Within GGA-PBEsol, He interstitial at the 1/2⟨110⟩ edge dislocation in iridium (Ir) (space group No. 225) (slip vector 1/2⟨110⟩ on (111), line sense along ⟨112⟩, one defect per 9.4 Å of dislocation length) is found to have a He nearest-neighbour distance in bulk of 1.73 angstrom and a net charge on the helium atom from Löwdin population analysis, in the bulk of 0.21 e.